DFT results

Task: estimate the RPBE ΔSCF on r2SCAN+rVV10 geometries result for a surface Ru atom (bonded to H and 9 Ru, and to Ru of the adsorbate; 1.2 Å below the adsorbate-free surface's top heavy atom) beside intact adsorbed (benzene)(1,3-cyclohexadiene)ruthenium on Ru(0001), with a quarter layer of O in hcp hollows (2×2) (coverage 0.99 per nm²) (remark: its lab check passed, but had no case like this; partly dissociated, with a bond stretched by over 18%; at best metastable, as a reacted form is lower).
Answer: Ru 3d5/2 BE (vs. EF, one-point calibration to experiment) 279.54 eV and ΔBE(Ru 3d5/2) vs. the substrate peak -0.46 eV